Crystal	Space group	Case	Method	Remark	Result
MgYPdAg	F-43m	(110) slab, 16.8 Å thick layer	hybrid DFT (HSE06)	-	work function φ 3.31 eV
BaCoAuP	P4/nmm	(100) slab, 7.6 Å thick layer	DFT (r2SCAN)	doubtful: it includes the strain energy of another functional's geometry	surface energy γ 0.87 J/m²
CdBi2	I4_122	-	r2SCAN+SOC	doubtful	N(E) within ~0.4 eV of EF 0.212 states/eV per atom
PdP3	Im-3	B_P, site fraction 1/24	hybrid DFT (HSE06)	-	ΔE_sub 1.10 eV
NaPSe3	P-1	-	DFT (PBEsol)	-	formation energy per atom -0.41 eV atom⁻¹
CrRh2Co	I4/mmm	neutral Rh-on-Cr antisite, 32-atom cell	PBEsol+DMFT	-	largest persistent d-electron local moment in the paramagnet 1.615 μ_B; instantaneous d-shell moment (maximum over sites) 2.643 μ_B
Sb6STe8	Cm	atomically thin sheet, 1 monolayer	PET-OMAD-S+D3(BJ) (machine-learned potential)	-	energy of cleavage 0.76 J/m²
Ga6Al2N5As3	P1	Ga_Al^{0} (next to 4 N), cell size N_atoms = 32	DFT (PBEsol)	doubtful: it relaxed to a cell whose proportions differ from the given one's by over 8%	N(E) within ~0.4 eV of EF 0.072 states/eV per atom
AsSBr	P21/m	-	BEEF-vdW	-	atomic volume 28.4 A^3/atom
HfCo2P2	P-3m1	(11-20) slab, 12.7 Å thick layer	DFT (r2SCAN)	-	N(E) within ~0.2 eV of EF 0.789 states/eV per atom
KLiZnO2	C2/m	(110) surface, 9.4 Å film	OFR2	doubtful: it includes the strain energy of another functional's geometry	surface energy γ 0.99 J/m²
MgRh4Zn3	R-3m	-	DFT (r2SCAN)	-	formation energy per atom -0.45 eV atom⁻¹